First-principles data

MgO (R-3m)
functional: PBE
ρ: 3.465 g/cm^3
mean NN distance: 2.124 Å
unit cell dimension a: 2.991 Å
lattice parameter c: 59.83 Å
minimum Mg–neighbor distance d_min: 2.117 Å
experiment: MgO (periclase, Fm-3m): density = 3.6 g/cm³ (specific gravity)

NiSe (P42/mmc)
functional: r²SCAN
ρ: 6.172 g/cm^3
mean NN distance: 2.314 Å
unit cell dimension a: 3.494 Å
lattice parameter c: 6.068 Å
average Ni-site bond length (4 nearest neighbors): 2.314 Å
experiment: NiSe (phase not stated): density = 7.2 g/cm³ (300 K)

face-centered cubic Pt
functional: PBE
ρ: 20.75 g/cm^3
mean NN distance: 2.805 Å
unit cell dimension a: 3.968 Å
average Pt-site bond length (12 nearest neighbors): 2.805 Å
experiment: density = 21.4 g/cm³ (fcc, 293 K), a = 3.92 Å (cubic)

ZrTiTa2Si4 (Pmm2)
functional: r²SCAN
ρ: 7.962 g/cm^3
mean NN distance: 2.600 Å
unit cell dimension a: 3.637 Å
length of lattice vector b: 7.517 Å
lattice parameter c: 4.678 Å
average first-shell bond length around the Ta site: 2.769 Å